Within LAK on r2SCAN geometries, an O atom (bonded to 1 In and 3 Zn; 3.48 Å from the defect) at interstitial H (charge +1; as a hydroxyl; nearest metals Zn at 2.4 Å, In at 2.7 Å, Zn at 2.9 Å, Ga at 3.0 Å and Zn at 3.0 Å) in InGaZnO4 (amorphous, quench rate = 3 K/ps) (remark: such values missed their lab check; a learned potential made the glass; includes a lasting rearrangement of the glass) is found to have a C_Q(¹⁷O) of -1.72 MHz.